According to transition-state theory with Eckart tunneling on PBE0-D3(BJ)//ωB97X-D3(BJ), the gas-phase protolysis IrCl(CO)3 + H2O2 → Ir(OOH)(CO)3 + HCl (remark: the same calculation in ωB97M-V missed its lab check on rates) has a log10 of the high-pressure-limit rate constant (cm³ molecule⁻¹ s⁻¹) at 100 °C of -23.2, a log10 of the high-pressure-limit rate constant (cm³ molecule⁻¹ s⁻¹) at 200 °C of -21.5, a log10 of the high-pressure-limit rate constant (cm³ molecule⁻¹ s⁻¹) at 300 °C of -20.3 and a log10 of the high-pressure-limit rate constant (cm³ molecule⁻¹ s⁻¹) at 400 °C of -19.4.
At the PBEsol on HSE06 geometries level, a W–Sn defect pair (W$_\text{Hf}$–Sn$_\text{Hf}$) in monoclinic hafnium(IV) oxide (charge 0, spin 1, about C1 symmetry, nucleus: Hf with 7 O at 2.05 to 2.24 Å, 3.56 Å from the atom with the most spin, mean of 2 alike) shows a N↑ − N↓ in the atom's Voronoi cell of 0.006 electrons.
At the rev-vdW-DF2 level, the reaction Cu(P(CH3)3)(acac)* → Cu(acac)* + P(CH3)3* on Al-terminated θ-CuAl2(001) precovered with 2.7 CH3CH(CH2)CH3 per nm² (1.83 nm² cell, acac: acetylacetonate) (remark: the saddle has no imaginary mode on a rigid slab; the surface itself rearranges; the search may have missed a lower arrangement of the layer; further bonds break past the saddle) shows a d$_{TS}$(Cu-P), breaking bond of 2.87 angstrom, a net Bader charge on the adsorbate in the activated complex of -3.15 e and a ZPE correction to E$_{a}$,fwd of 0.00 eV.
According to rev-vdW-DF2, the reaction TiCl4* → TiCl3* + Cl* on Al-terminated Al3Ti(110) precovered with 7.1 CH3 per nm² (1.4 nm² cell) (remark: this method missed its lab check on clean surfaces' barriers; the layer has a lower arrangement that the search missed; the surface itself rearranges; the layer rearranges into a higher form than its reference, and a lower one may exist; the search may have missed a lower arrangement of the layer; the layer is metastable; getting through the layer probably has a higher barrier; only an estimate, as no saddle converged; it binds differently on the clean surface) has an E$_{TS}$(covered) − E$_{TS}$(clean), both relative to the gas phase of 1.66 eV.
At the HSE06 on r2SCAN geometries level, an O atom (bonded to 2 In, 1 Ga and 1 Zn; 2.69 Å from the defect) at interstitial H (charge -1; as a hydroxyl; nearest metals In at 2.7 Å, Zn at 2.7 Å, Zn at 2.7 Å, Ga at 2.9 Å and Zn at 3.0 Å) in amorphous multicomponent oxide with In, Ga and Zn cations in a mole ratio of 2:1:2 (remark: such values missed their lab check; a learned potential made the glass; metals trap two of the electrons, and in HSE06 such forms are almost never as stable as charge +1; includes a lasting rearrangement of the glass) shows a NQCC C_Q for ¹⁷O of 2.57 MHz.
At the r²SCAN level, a Zn atom (bonded to 4 O; 2.49 Å from the defect) at an O vacancy holding two H (charge +2; as one H on metal and a hydroxyl; the missing O was bonded to 2 In and 2 Zn; nearest metals In at 2.1 Å, In at 2.1 Å, Zn at 2.2 Å, Zn at 2.5 Å and Ga at 3.4 Å) in a-InGaZnO$_{4}$ (cooling rate 3 K/ps) (remark: not checked against measurements; a learned potential made the glass; without the cell's charged background, about 0.2 eV higher per unit of positive charge; with the core hole its sign may differ) shows an initial-state contribution to the Zn 1s binding energy shift from the average over Zn atoms in the defect-free film of 0.81 eV and an initial-state chemical shift of the Zn 1s XPS binding energy from the same atom's defect-free value of 0.85 eV.
According to HSE06 on r2SCAN geometries, an O atom (bonded to 1 In and 2 Ga; 2.52 Å from the defect) at interstitial H (charge -1; as H on metal; nearest metals Ga at 1.7 Å, Ga at 1.9 Å, In at 3.3 Å, Ga at 3.4 Å and Ga at 3.4 Å) in a-In-Ga-O (cation ratio In:Ga = 1:2) (remark: such values missed their lab check; a learned potential made the glass; usually not the lowest form at this charge) has a NQCC C_Q for ¹⁷O of 6.02 MHz.
At the r²SCAN level, an O atom (bonded to 3 In and 1 Zn; 3.26 Å from the defect) at an O vacancy (charge 0; the missing O was bonded to 3 In and 1 Zn; nearest metals Zn at 1.6 Å, In at 2.1 Å, In at 2.3 Å, In at 2.8 Å and In at 2.9 Å) in amorphous multicomponent oxide with In, Ga and Zn cations in a mole ratio of 5:1:6 (remark: not checked against measurements; a learned potential made the glass; with the core hole its sign may differ) shows an initial-state contribution to the O 1s binding energy shift from the average over O atoms in the defect-free film of 0.45 eV and an initial-state chemical shift of the O 1s XPS binding energy from the same atom's defect-free value of -0.01 eV.
At the r2SCAN on HSE06 geometries level, a Zn–Hf defect pair (Zn$_\text{Ga}$–Hf$_\text{Ga}$) in monoclinic gallium sesquioxide (charge +1, spin 1/2, on the Ga site with 4 O at a mean 1.84 Å and the Ga site with 6 O at a mean 2.00 Å, about C1 symmetry, nucleus: Ga with 6 O at 1.92 to 2.06 Å, 2.02 Å from the atom with the most spin) shows a N↑ − N↓ in the atom's Voronoi cell of -0.005 electrons.
According to PBEsol, the band of the Si-O stretch of O bonded to Al and Si (mixed with the Al-O stretch of O bonded to Al and Si; one mode per cell) at the reacting site before the step Al-O-H* + HfCl4 → Al-O-HfCl3* + HCl (earlier: AlMe3 monomer binds at O-H and loses Me as CH4, then H2O replaces the grafted group's Me with OH, releasing CH4 (twice)) on α-cristobalite SiO2(101) with 4.9 single silanols per nm² (1.6 nm² cell) has an average length of the stretching bonds of 1.596 angstrom.
According to PBEsol, a-Ru$_{65}$Mo$_{35}$ (melt-and-quench method) (remark: a learned potential made the glass) has a typical nearest-neighbor distance r$_{NN}$ among Mo atoms of 2.67 angstrom, a representative nearest-Ru distance for Mo atoms of 2.52 angstrom and a typical nearest-neighbor distance r$_{NN}$ among Ru atoms of 2.54 angstrom.
According to r2SCAN+rVV10, a short-circuited Ag(001)/PbZr$_{0.5}$Ti$_{0.5}$O$_{3}$(001)/Ag(001) capacitor with a tetragonal P4mm film (16 cation planes thick, ending in (Zr,Ti)O2 below and PbO above, ordered alloy, fcc Ag strained to fit the film, single domain, polarized away from the top interface, planes counted from the interface that the polarization points away from) (remark: not checked against measurements; an interface reacted) has an out-of-plane polar offset Δz(cation–anion) at cation plane 7 of 0.42 angstrom, an out-of-plane polar offset Δz(cation–anion) at cation plane 8 of 0.31 angstrom, an out-of-plane polar offset Δz(cation–anion) at cation plane 9 of 0.42 angstrom, an out-of-plane polar offset Δz(cation–anion) at cation plane 10 of 0.31 angstrom, an out-of-plane polar offset Δz(cation–anion) at cation plane 11 of 0.42 angstrom and an out-of-plane polar offset Δz(cation–anion) at cation plane 12 of 0.31 angstrom.
According to r2SCAN ΔSCF on r2SCAN+rVV10 geometries, a surface O atom (bonded to 2 Al, and to Al of the adsorbate; level with the adsorbate-free surface's top heavy atom; one of 2 alike) beside the adsorbed product of the step (O)2AlMe* + H2O → (O)2Al(OH)* + CH4 (earlier: AlMe3 monomer binds at O-H and loses Me as CH4, then the grafted group loses Me as CH4 to another O-H) on hydroxylated α-Al2O3(0001), with 15.3 bridging OH per nm² (coverage 0.73 per nm²) (remark: its lab check passed, but had no case like this; the product may have lower forms) has an O 1s binding energy (referenced to the vacuum level of the adsorbate-free surface, calibrated to one measured line) of 534.20 eV, an O 1s core-level shift with respect to the substrate line of -0.04 eV, an O 1s CLS in the initial-state approximation, relative to the substrate peak of -0.53 eV and a final-state contribution to the O 1s core-level shift relative to the substrate peak of 0.49 eV.
According to RPBE + harmonic transition-state theory on rescaled r2SCAN geometries and vibrations, C migration by the interstitial mechanism in Ru2Al3 (I4/mmm) (in the fastest direction, along [001]) (remark: not checked against measurements) has a log₁₀[D(100 °C)/(m² s⁻¹)] of -28.2, a log₁₀[D(400 °C)/(m² s⁻¹)] of -18.1, a log₁₀[D(800 °C)/(m² s⁻¹)] of -13.4, an Arrhenius activation energy E$_{a}$ of diffusion at 400 °C of 1.68 eV and a log₁₀ of the diffusivity prefactor in m²/s at 400 °C of -5.5.
According to TASK on r2SCAN geometries, InAs (F-43m) with Hf on 3.12% of the In sites (5.6×10²⁰ cm⁻³) (periodic array of neutral dopants, at the undoped r2SCAN+rVV10 lattice, no spin-orbit coupling) (remark: not checked against measurements; the band is ill-defined, so it's taken as rigid; the sampled k-points may miss some valleys; dopant states pin the Fermi level, so the carrier count is an estimate) has a Fermi energy E$_{F}$ above the conduction-band minimum (CBM) of 0.922 eV.
According to PBE0-D3(BJ) on r2SCAN+rVV10 geometries, amorphous SnO2 (over 5 cells of 105 atoms) (remark: a learned potential made the glass) has a theoretical median zone-center bandgap with tail states included of 2.98 eV.
According to DD-PBE0 on HSE06 geometries, an interstitial Ir atom (Ir$_\text{i}$) in 4H-carborundum (4H polytype, charge +2, spin 1/2, about Cs symmetry, nucleus: Si with 4 C at 1.86 to 1.88 Å, 4.03 Å from the atom with the most spin) (remark: this charge is never the stable one; sensitive to the k-mesh; the isotropic part lacks core polarization) has an isotropic part of the ²⁹Si hyperfine tensor of -70.6 MHz and a ²⁹Si dipolar hyperfine coupling T (A∥ = a$_{iso}$ + 2T) of -7.84 MHz.
At the LDA level, wurtzite GaN co-doped with Be (4.17% of cation sites) and Zr (4.17% of cation sites) (fully relaxed, single Ga$_{44}$Be$_{2}$Zr$_{2}$N$_{48}$ SQS) (remark: the same calculation in r2SCAN+rVV10 missed its lab check) shows an electronic dielectric constant in the basal plane of 5.79 and a high-frequency dielectric constant parallel to the c axis of 5.98.
At the r2SCAN+rVV10 level, Sr/Hf co-doped CaTiO$_{3}$ perovskite (6 Sr replacing Ca and 6 Hf replacing Ti per 8 f.u.) (one quasirandom arrangement, vanishing stress tensor, sp. gr. P1) (remark: not checked against measurements) shows an average bond length at the Ti sites of 1.951 angstrom, a minimum bond length around Ti of 1.831 angstrom, a Ti-site ECoN of 5.4, a maximum Ti displacement from the ideal position of 0.16 angstrom and a maximum O displacement from the ideal position of 0.59 angstrom.
According to r²SCAN, the recoil ejection of Al from the surface of bare AlN(10-10) (kick 50° from the outward normal at a random open azimuth to the Al atom, which has 3 Al-N bonds to the surface and lies 0.21 Å below the highest atom, 0.93 nm² cell at 0 K) has a mean Al-N bond length between it and the substrate before the kick of 1.81 angstrom, a pre-kick Bader charge of the kicked Al of 2.32 e and an average QTAIM charge of the N atoms directly bonded to it before the impulse of -2.37 e.
According to a mean-field microkinetic model on rev-vdW-DF2 (worse than guessing on published processes), RhSi thermal ALD (Rh(acac)3/purge/SiH$_{3}$Cl/purge) on Si-terminated MnP-type RhSi(011) in the b < a < c setting (doses: 10 Pa for 2 s then 100 Pa for 10 s, with 5 s purges, acac: acetylacetonate) (remark: this model missed its lab check; growth from the precursor alone may be false; the model has no sink for the precursor's carbon, so any that stays limits growth; some by-products' volatility is assumed; unlimited, CVD-like growth from an endless supply of gas, with solid SiO2 favoured) has a net growth per cycle (GPC) of Rh at 400 °C of 2.9 atoms/nm² and a net growth per cycle (GPC) of Si at 400 °C of 3.9 atoms/nm².
According to r²SCAN, Rh diffusing by the vacancy mechanism in RuAl (ruthenium monoaluminide) (Pm$\bar{3}$m, cubic) (Ru-site substitutional–vacancy pair, vacancy also on the Ru site) (remark: this method missed its lab check) has an activation energy of diffusion at a fixed vacancy concentration of 2.12 eV.
At the binary-encounter-Bethe (BEB) theory on Hartree-Fock orbitals with an ωB97M-V threshold level, gaseous Zr(MeCp)2 (name: bis(methylcyclopentadienyl)zirconium) (remark: not checked against measurements) shows a total EI cross section (8 eV) of 1.52 Å².
At the PBEsol level, one Mo adatom at the A step of Zr(0001), the step with a square microfacet (remark: the same calculation in r2SCAN+rVV10 missed its lab check on metal adatoms) shows an adsorption energy at the step foot, relative to the free atom (negative = bound) of -6.419 eV.
At the DLPNO-CCSD(T)/CBS//B3LYP-D4 plus ωB97M-V/SMD solvation level, the aqueous cleavage of the Si-P bond of SiH2(OH)-PH2 (a cluster model of phosphorus-doped silicon) by HF2⁻ with NH4⁺ (explicit solvation by 3 extra waters, 1 molar etchant in preassociated form, associative channel) (remark: this method missed its lab check; the change with temperature is unreliable) shows a base-10 logarithm of the per-bond Eyring rate in s⁻¹ at 80 °C and a pre-associated etchant concentration of 1 mol L⁻¹ of 1.7.
At the PBEsol level, diffusion of the pair of substitutional Cl and a vacancy on Ru sites along the coincidence interface of RuAl(110) with Ti-terminated TiN(111) (matched at 13:21 surface cells, rotated by 11.3°, TiN strained by 1.7% and -1.2%) (remark: the same calculation in r2SCAN missed its lab check; an idealized interface) shows a segregation energy relative to the same defect in bulk RuAl (negative = favourable) of -2.25 eV.
At the DLPNO-CCSD(T)/CBS//B3LYP-D4 plus ωB97M-V/SMD solvation level, the acid hydrolysis of the Si-O bond in Si(OH)$_{3}$-OH by aqueous H$_{3}$O⁺ (4 extra explicit H2O, [etchant] = 1 M, associative pathway) (remark: this method missed its lab check; probably too high, as the hydronium must stay beside the bond) shows a free energy of the pre-reaction complex with respect to the isolated reactants at 25 °C of 31.4 kJ mol⁻¹, a ΔG(INT) vs. separated reactants (adduct, 25 °C) of 67.8 kJ mol⁻¹, a Gibbs free energy ΔG at 25 °C of the second transition state, involving cleavage of the Si–O bond and 2 hydrogen transfers, referenced to infinitely separated reactants of 75.8 kJ mol⁻¹ and a Gibbs free energy of the product complex relative to the separated reactants at 25 °C of 23.1 kJ mol⁻¹.
At the harmonic transition-state theory on RPBE//rev-vdW-DF2 level, N$_{2}$O(a) → NO(a) + N(a) on the Mo(110) surface with a preadsorbed chlorine density of 8.9 atoms/nm² (1.12 nm² surface supercell) (remark: the layer rearranges into a higher form than its reference, and a lower one may exist) shows a log10 of the site-normalized backward rate constant in s⁻¹ at unit coverages, 300 °C of -0.5 and a base-10 logarithm of the reaction probability per incident gas molecule at 300 °C, if not blocked by the layer of -10.2.
At the rev-vdW-DF2 level, Rh(CH$_{2}$CHCH$_{2}$)(CO)$_{2}$* → Rh(CH$_{2}$CHCH$_{2}$)(CO)* + CO* on the (110) face of RhAl, Al/Rh-terminated, with 5.9 CH$_{3}$ nm⁻² preadsorbed (1.01 nm² surface supercell) (remark: the saddle has no imaginary mode on a rigid slab) shows a d$_{TS}$(Rh-C), breaking bond of 2.87 angstrom, a net Bader charge on the adsorbate in the activated complex of -0.83 e and a ZPE correction to E$_{a}$,fwd of -0.01 eV.
At the r2SCAN-D4/SMD//B3LYP-D4 level, scission of the In-O linkage in In(OH)$_{2}$(H$_{2}$O)-OZn(OH)(H$_{2}$O)$_{2}$, a cluster model for an oxide containing In, Ga, Zn or Sn such as IGZO or ITO, by HCl in water (3 extra explicit H2O, [etchant] = 1 M (pre-associated), not the lowest path found, metal first coordinates the incoming group) (remark: this method missed its lab check; the metal has fewer neighbors than in many solids, so may react far more easily than its film; the metal may hold too few waters; ωB97M-V's barriers on metals are below measured ones; forms with a further bridge, which can be much lower, were left out) shows a Gibbs free energy of activation ΔG‡ at 25 °C for the greatest climb from the reactants or any previously reached minimum of 39.9 kJ mol⁻¹.
At the rev-vdW-DF2//r2SCAN+rVV10 level, H$_{2}$O$_{2}$ on C-type (bixbyite) Y$_{2}$O$_{3}$(111) after fluorination to 3.1 bridging F per square nanometre (coverage 0.52 per nm², reacted: split into O2H (on Y) and H (on O), 1 O-H bond opened) (remark: not checked against measurements; other products may be lower) shows an E$_{ads}$ for reactive adsorption from the gas phase (negative if exothermic) of -2.08 eV.
According to TASK, N on O's site near the interface of amorphous Al2O3 on amorphous InGa3Zn2O8 (0.2 Å into the amorphous InGa3Zn2O8 from interface 1) (remark: one site in one model; a metastable level in HSE06; includes a wider rearrangement of the stack; the same calculation in HSE06 missed its lab check) has a Fermi level above the amorphous InGa$_{3}$Zn$_{2}$O$_{8}$ VBM at which charge states +2 and +1 have equal formation energy of 1.41 eV.